DFT results

With PBEsol ΔSCF on r2SCAN+rVV10 geometries, we obtain for a C atom (in C5H16NSi, which has no bond to the surface; bonded to 3 H and N; one of 2 alike) of reacted SiMe3(NMe2) (turned into C5H16NSi (with H from the slab, with no bond to the surface)) on zinc-blende ZnS(110) with 1 H2S per top Zn (⅓ dissociated into SH and H) (adsorbed at an areal density of 0.82/nm²) (remark: not checked against measurements; the surface is metastable, as it has a lower form; other products may be lower) a C 1s core-level shift (CLS) from the C site with 3 H and one N as nearest neighbors in an isolated DMATMS molecule of 0.43 eV.
With HSE06 ΔSCF on r2SCAN+rVV10 geometries, we obtain for a C atom (in a molecule with no bond to the surface; bonded to 3 H and C; one of 6 alike) of intact adsorbed SiH2(NHtBu)2 on amorphous SiO2 with 4.1 OH per nm² (coverage 0.69 per nm²) (remark: not checked against measurements; one small patch, and a learned potential made the glass; the surface is metastable, as it has a lower form) a core-level C 1s binding-energy shift (relative to C bonded to 3 H and C in gaseous SiH2(NHtBu)2) of -0.28 eV.
Calculations on a C atom (bonded to H, 2 C and Ru, and to W of the surface) of intact adsorbed (benzene)(1,3-cyclohexadiene)ruthenium on adsorbate-free W(110) (adsorbed at an areal density of 0.88/nm²) with RPBE ΔSCF on r2SCAN+rVV10 geometries (remark: not checked against measurements; partly dissociated, with a bond stretched by over 18%) yield a core-level C 1s binding-energy shift (relative to C bonded to H, 2 C and Ru in gaseous Ru(C6H6)(chd), a mean over 6 such atoms, after adding the adsorbate-free surface's work function) of -1.07 eV.
With PBEsol ΔSCF on r2SCAN+rVV10 geometries, we obtain for a C atom (in C5H7O2; bonded to O and 2 C; one of 2 alike) of reacted acetylacetone (enol) (split into C5H7O2 (on Hf) and H (on O)) on hydroxylated m-HfO2(-111) surface with terminal OH, bridging OH and H2O coverages of 2.3, 2.3 and 2.3 nm⁻² (adsorbed at an areal density of 0.76/nm²) (remark: not checked against measurements; other products may be lower) a C 1s BE shift vs. C bound to O and 2 C in Hacac vapor, r(C–O) 1.25 Å, r(C–C) 1.43–1.50 Å of -1.07 eV.
Calculations on a C atom (bonded to H and 2 C, and to Ta of the surface; C-C 1.37 to 1.49 Å, C-surface Ta 2.78 Å; one of 2 alike) of intact adsorbed pyridine on bare, distorted (100) surface of cubic TaN (adsorbed at an areal density of 0.65/nm²) with PBEsol ΔSCF on r2SCAN+rVV10 geometries (remark: not checked against measurements; the thin slab distorts; the surface is metastable, as it has a lower form; the slab is probably too thin, so it may be 0.4 eV off) yield a core-level C 1s binding-energy shift (relative to C bonded to H and 2 C in gaseous pyridine, the lower in binding energy of 2 such, after adding the adsorbate-free surface's work function) of -2.70 eV.
With PBEsol ΔSCF on r2SCAN+rVV10 geometries, we obtain for a C atom (bonded to 3 H and C) of intact adsorbed Pt(MeCp)Me3 on bare Rh(111) (coverage 1.01 per nm²) (remark: not checked against measurements; partly dissociated, with a bond stretched by over 18%) a core-level C 1s binding-energy shift (relative to C bonded to 3 H and C in gaseous Pt(MeCp)Me3, after adding the adsorbate-free surface's work function) of -1.55 eV.
Calculations on a C atom (bonded to 3 H and N; C-N 1.45 Å; one of 7 alike) of intact adsorbed Zr(NMe2)4 on bare monoclinic ZrO2(-111) (coverage 0.75 per nm²) with HSE06 ΔSCF on r2SCAN+rVV10 geometries (remark: not checked against measurements; at best metastable, as a reacted form is lower) yield a C 1s core-level shift (CLS) vs. gas-phase Zr(NMe2)4 C bonded to 3 H and N, mean of 8 alike atoms of -0.46 eV.
With PBEsol ΔSCF on r2SCAN+rVV10 geometries, we obtain for a C atom (in a molecule with no bond to the surface; bonded to 2 H and 2 C) of intact adsorbed Si(nPr)(OMe)3 on β-Si3N4(0001) with 6.0 NH2 and 6.0 NH per nm² (coverage 0.67 per nm²) (remark: not checked against measurements) a core-level C 1s binding-energy shift (relative to C bonded to 2 H and 2 C in gaseous Si(nPr)(OMe)3) of -0.85 eV.
With r2SCAN ΔSCF on r2SCAN+rVV10 geometries, we obtain for a C atom (in a molecule with no bond to the surface; bonded to H, 2 C and Pt; one of 4 alike) of intact adsorbed Pt(MeCp)Me3 on bare NiAl(110) (coverage 1.08 per nm²) (remark: not checked against measurements) a core-level C 1s binding-energy shift (relative to C bonded to H, 2 C and Pt in gaseous Pt(MeCp)Me3, a mean over 4 such atoms, after adding the adsorbate-free surface's work function) of -0.75 eV, an initial-state part of the C 1s shift (relative to C bonded to H, 2 C and Pt in gaseous Pt(MeCp)Me3, a mean over 4 such atoms, after adding the adsorbate-free surface's work function) of 0.66 eV and a final-state (screening) part of the C 1s shift (relative to C bonded to H, 2 C and Pt in gaseous Pt(MeCp)Me3, a mean over 4 such atoms, after adding the adsorbate-free surface's work function) of -1.41 eV.
With PBEsol ΔSCF on r2SCAN+rVV10 geometries, we obtain for a C atom (bonded to 3 H and N; one of 2 alike) of intact adsorbed SiMe3(NMe2) on bare InP (110) substrate (adsorbed at an areal density of 0.68/nm²) (remark: not checked against measurements) a C 1s core-level shift (CLS) from the C site with 3 H and one N as nearest neighbors in an isolated DMATMS molecule of -0.68 eV.
With PBEsol ΔSCF on r2SCAN+rVV10 geometries, we obtain for a C atom (in C3H7AlO; bonded to 3 H and C; 1.6 Å above the adsorbate-free surface's top heavy atom) of the adsorbed product of the step O-H* + O-AlMe(OiPr)* → (O)2Al(OiPr)* + CH4 (earlier: AlMe2(OiPr) monomer binds at O-H and loses Me as CH4) on amorphous Ta2O5 with 4.7 OH per nm² (coverage 0.79 per nm²) (remark: not checked against measurements; one small patch, and a learned potential made the glass; the surface is metastable, as it has a lower form; the product may have lower forms) a C 1s binding energy shift relative to C bonded to 3 H and C in gas-phase AlMe2(OiPr) of -0.62 eV.
Calculations on a C atom (in C4H10Ga; bonded to 2 H, C and Ga; C-C 1.53 Å, C-Ga 1.99 Å) of the adsorbed product of the step O-H* + GaEt3 → O-GaEt2* + C2H6 on OH-covered β-Ga2O3(010) (terminal hydroxyl density 5.8 nm⁻², bridging hydroxyl density 5.8 nm⁻²) (adsorbed at an areal density of 0.73/nm²) with PBEsol ΔSCF on r2SCAN+rVV10 geometries (remark: not checked against measurements; the product may have lower forms) yield a carbon 1s core-level binding energy shift relative to C with 2 H, C and Ga neighbours in gaseous triethylgallium of -0.52 eV.
With r2SCAN ΔSCF on r2SCAN+rVV10 geometries, we obtain for a C atom (in a molecule with no bond to the surface; bonded to H, O and C) of intact adsorbed benzaldehyde on hydroxylated α-Al2O3(0001) (15.3 bridging OH/nm²) (adsorbed at an areal density of 0.73/nm²) (remark: not checked against measurements; less sure, as electrons probably drifted into a level that the hole pulls down) a core-level C 1s binding-energy shift (relative to C bonded to H, O and C in gaseous benzaldehyde) of -1.25 eV and a final-state (screening) part of the C 1s shift (relative to C bonded to H, O and C in gaseous benzaldehyde) of -1.31 eV.
Calculations on a C atom (in C9H17HfN2; bonded to H, 2 C and Hf; one of 5 alike) of the adsorbed product of the step HfCp(NMe2)3 → Hf(C5H5)(NMe2)2* + NMe2* on clean (100) surface of silicon with p(2×2) ordering of buckled dimers (adsorbed at an areal density of 0.85/nm²) with r2SCAN ΔSCF on r2SCAN+rVV10 geometries (remark: not checked against measurements; the product may have lower forms) yield a C 1s XPS chemical shift vs. C bonded to H, 2 C and Hf in the free HfCp(NMe2)3 molecule of 0.20 eV.
With HSE06 ΔSCF on r2SCAN+rVV10 geometries, we obtain for a C atom (in C8H25HfN4; bonded to 3 H and N; one of 8 alike) of reacted Hf(NMe2)4 (turned into C8H25HfN4 (with H from the slab, on F)) on GaN(10-10), with one F on each top Ga and one H on each top N (coverage 1.01 per nm²) (remark: not checked against measurements; other products may be lower) a core-level shift of C 1s, referenced to C bonded to 3 H and N in isolated Hf(NMe2)4, mean of 8 such atoms of 0.46 eV.
With r2SCAN ΔSCF on r2SCAN+rVV10 geometries, we obtain for a C atom (bonded to 3 C, and to Ru of the surface) of intact adsorbed Pt(MeCp)Me3 on bare RuAl(110) (coverage 1.00 per nm²) (remark: not checked against measurements; partly dissociated, with a bond stretched by over 18%; at best metastable, as a reacted form is lower) a core-level C 1s binding-energy shift (relative to C bonded to 3 C and Pt in gaseous Pt(MeCp)Me3, after adding the adsorbate-free surface's work function) of -1.81 eV and an initial-state part of the C 1s shift (relative to C bonded to 3 C and Pt in gaseous Pt(MeCp)Me3, after adding the adsorbate-free surface's work function) of 0.61 eV.
With HSE06 ΔSCF on r2SCAN+rVV10 geometries, we obtain for a C atom (in C6H18N3Ta; bonded to 3 H and N; one of 6 alike) of the adsorbed product of the step O-H* + O-Ta(NMe2)4* → (O)2Ta(NMe2)3* + HNMe2 (earlier: Ta(NMe2)5 binds at O-H and loses NMe2 as HNMe2) on amorphous InGaZnO4 with 6.9 OH groups/nm² (adsorbed at an areal density of 0.86/nm²) (remark: not checked against measurements; one small patch, and a learned potential made the glass; the surface is metastable, as it has a lower form; the product may have lower forms) a C 1s binding energy shift with respect to C bonded to 3 H and N in gaseous pentakis(dimethylamido)tantalum of 0.43 eV.
Calculations on a C atom (bonded to 3 H and N) of intact adsorbed HNEtMe on Ru(0001) with one hcp-bound O atom per four top-layer Ru atoms (2×2 periodicity) (adsorbed at an areal density of 0.99/nm²) with PBEsol ΔSCF on r2SCAN+rVV10 geometries (remark: not checked against measurements) yield a core-level C 1s binding-energy shift (relative to C bonded to 3 H and N in gaseous HNEtMe, after adding the adsorbate-free surface's work function) of -0.67 eV.
With HSE06 ΔSCF on r2SCAN+rVV10 geometries, we obtain for a C atom (bonded to 3 H and C; C-C 1.48 Å) of intact adsorbed acetylacetone (enol) on AlN(0001) surface with three F atoms per four surface Al atoms (adsorbed at an areal density of 1.00/nm²) (remark: not checked against measurements; the slab has an unscreened polarization field; a bond of the surface opens) an EB(C 1s) − EB(C 1s of C bonded to 3 H and C in gaseous Hacac, 1.49 Å from its heavy neighbor) of 0.06 eV.
Calculations on a C atom (bonded to 3 H and C; one of 2 alike) of intact adsorbed AlMe2(OiPr) on bare GaAs (110) substrate (adsorbed at an areal density of 0.74/nm²) with PBEsol ΔSCF on r2SCAN+rVV10 geometries (remark: not checked against measurements) yield a C 1s binding energy shift relative to C bonded to 3 H and C in gas-phase AlMe2(OiPr) of -0.77 eV.
Calculations on a C atom (bonded to H and 2 C; one of 5 alike) of intact adsorbed aniline on bare C54-TiSi2(001) (coverage 0.64 per nm²) with r2SCAN ΔSCF on r2SCAN+rVV10 geometries (remark: not checked against measurements; the thin slab distorts; the surface is metastable, as it has a lower form; a bond of the surface opens) yield a core-level C 1s binding-energy shift (relative to C bonded to H and 2 C in gaseous aniline, a mean over 5 such atoms, after adding the adsorbate-free surface's work function) of -1.39 eV, an initial-state part of the C 1s shift (relative to C bonded to H and 2 C in gaseous aniline, a mean over 5 such atoms, after adding the adsorbate-free surface's work function) of 1.25 eV and a final-state (screening) part of the C 1s shift (relative to C bonded to H and 2 C in gaseous aniline, a mean over 5 such atoms, after adding the adsorbate-free surface's work function) of -2.64 eV.
With RPBE ΔSCF on r2SCAN+rVV10 geometries, we obtain for a C atom (in C2H5; bonded to 3 H and C) of the adsorbed product of the step ZnEt2 → ZnEt* + Et* on adsorbate-free Ni(111) (adsorbed at an areal density of 1.20/nm²) (remark: not checked against measurements; the product may have lower forms) a C 1s CLS (reference: C bonded to 3 H and C in gas-phase Et2Zn, work function φ of the adsorbate-free surface added) of -1.08 eV.
With r2SCAN ΔSCF on r2SCAN+rVV10 geometries, we obtain for a C atom (in C2H5Ga; bonded to 2 H, C and Ga) of reacted GaEt3 (split into C2H5Ga (on Ir) and 2 × C2H5 (on Ir)) on adsorbate-free Ir(111) (adsorbed at an areal density of 0.98/nm²) (remark: not checked against measurements; other products may be lower) a core-level C 1s binding-energy shift (relative to C bonded to 2 H, C and Ga in gaseous GaEt3, after adding the adsorbate-free surface's work function) of -0.27 eV, an initial-state part of the C 1s shift (relative to C bonded to 2 H, C and Ga in gaseous GaEt3, after adding the adsorbate-free surface's work function) of 1.77 eV and a final-state (screening) part of the C 1s shift (relative to C bonded to 2 H, C and Ga in gaseous GaEt3, after adding the adsorbate-free surface's work function) of -2.04 eV.
Calculations on a C atom (in C3H9Si; bonded to 3 H and Si; one of 3 alike) of reacted SiHMe3 (split into C3H9Si (on Pd) and H (on Pd)) on adsorbate-free Pd(111) (adsorbed at an areal density of 0.95/nm²) with PBEsol ΔSCF on r2SCAN+rVV10 geometries (remark: not checked against measurements; other products may be lower) yield a core-level C 1s binding-energy shift (relative to C bonded to 3 H and Si in gaseous SiHMe3, after adding the adsorbate-free surface's work function) of -1.46 eV.
With r2SCAN ΔSCF on r2SCAN+rVV10 geometries, we obtain for a C atom (in CH2; bonded to 2 H, and to 3 Cu of the surface) of the adsorbed product of the step Me* → CH2* + H* (earlier: Me is adsorbed alone) on bare Cu(111) (coverage 1.14 per nm²) (remark: not checked against measurements; the product may have lower forms) a work-function-corrected C 1s binding energy shift vs. C with 4 bonded H neighbours in CH4 vapour (Φ of the adsorbate-free surface added) of -3.43 eV, an initial-state C 1s binding energy shift (vs. C bound to 4 H in gaseous CH4, work function of the adsorbate-free surface added) of 1.68 eV and a final-state (FS) term of the C 1s CLS (ref. C bound to 4 H in CH4 gas, adsorbate-free surface WF added) of -5.11 eV.
With HSE06 ΔSCF on r2SCAN+rVV10 geometries, we obtain for a C atom (in C2H5Zn; bonded to 3 H and C) of reacted ZnEt2 (split into C2H5Zn (on O) and C2H5 (on Zn)) on (0001) face of wurtzite-structure ZnO after hydroxylation, carrying 5.6 OH bridges per nm² (adsorbed at an areal density of 0.92/nm²) (remark: not checked against measurements; the slab has an unscreened polarization field; other products may be lower) a C 1s binding energy shift vs. C bonded to 3 H and C in gas-phase DEZ of -2.32 eV.
Calculations on a C atom (bonded to 2 C and F, and to Mg of the surface) of intact adsorbed hexafluorobutadiene on bare MgO(100) (coverage 0.71 per nm²) with HSE06 ΔSCF on r2SCAN+rVV10 geometries (remark: not checked against measurements; at best metastable, as a reacted form is lower) yield a C 1s XPS binding-energy shift vs. the C with 2 C and F neighbors in gas-phase C4F6 of -3.97 eV.
Calculations on a C atom (bonded to 3 H and B) of intact adsorbed BMe3 on clean (010) face of orthorhombic NiSi (Pnma, shortest axis b) (adsorbed at an areal density of 0.89/nm²) with RPBE ΔSCF on r2SCAN+rVV10 geometries (remark: not checked against measurements; the thin slab distorts; the surface is metastable, as it has a lower form) yield a core-level C 1s binding-energy shift (relative to C bonded to 3 H and B in gaseous BMe3, after adding the adsorbate-free surface's work function) of -1.63 eV.
Calculations on a C atom (in C6H6N; bonded to H and 2 C, and to Co of the surface; one of 2 alike) of the adsorbed product of the step aniline → NHPh* + H* (aniline dissociates at a bond to H) on adsorbate-free Co(0001) (adsorbed at an areal density of 1.19/nm²) with PBEsol ΔSCF on r2SCAN+rVV10 geometries (remark: not checked against measurements; the product may have lower forms) yield a core-level C 1s binding-energy shift (relative to C bonded to H and 2 C in gaseous aniline, C-C 1.39 to 1.40 Å, after adding the adsorbate-free surface's work function) of -0.45 eV.
With HSE06 ΔSCF, we obtain for a C atom (bonded to 3 Si at 1.77 to 1.79 Å; 2.2 Å from the defect's centre; 0.7 Å into the 4H-SiC from the interface) at a Si vacancy with added 2 H (charge -2; 2.2 Å into the 4H-SiC from the interface) in a stack of 4H-SiC(11-20) with an overlayer of SiO2 (remark: atoms' shifts narrowly missed their lab check; one small model of the interface) a C 1s binding energy shift with respect to the average in the interior of defect-free 4H-SiC of -2.67 eV.
With PBEsol ΔSCF on r2SCAN+rVV10 geometries, we obtain for a C atom (bonded to 3 H and C; one of 2 alike) of intact adsorbed acetylacetone (enol) on unfunctionalized (0001) face of hexagonal La2O3 (adsorbed at an areal density of 0.83/nm²) (remark: not checked against measurements; at best metastable, as a reacted form is lower; a little less sure, as it converged slowly) a C 1s chemical shift relative to C bonded to 3 H and C in gas-phase Hacac, mean of 2 such atoms of -1.60 eV.
With PBEsol ΔSCF on r2SCAN+rVV10 geometries, we obtain for a C atom (in CH3; bonded to 3 H, and to O of the surface; one of 2 alike) of reacted AlMe3 (split into CH3Al (on O), CH3 (on O) and CH3CuO (with CuO from the slab, with no bond to the surface)) on bare Cu2O (111) substrate (adsorbed at an areal density of 0.81/nm²) (remark: not checked against measurements; another termination may be more stable; the surface is metastable, as it has a lower form; includes a rearrangement of the slab; other products may be lower; less sure, as electrons probably drifted into a level that the hole pulls down) a chemical shift of the carbon 1s binding energy relative to carbon bound to 3 H and Al in vapour-phase trimethylaluminium of 1.58 eV.